## (OH + H)/Si0.5Ge0.5(100) (Si–OH and Ge–H on each dimer, alternate sides of the row), Al atom (in C2H6Al; bonded to 2 C, and to O of the surface) of the adsorbed product of the step O-H* + AlMe3 → O-AlMe2* + CH4, surface coverage 0.82 nm⁻²
r²SCAN+rVV10 results
remark: one random arrangement of the alloy; the product may have lower forms
smallest bond length d(Al–C): 1.94 Å
largest bond length d(Al–C): 1.95 Å
distance from adsorbate Al to the bonded surface O atom: 1.71 Å
perpendicular height above the outermost heavy atom of the adsorbate-free substrate: 0.9 Å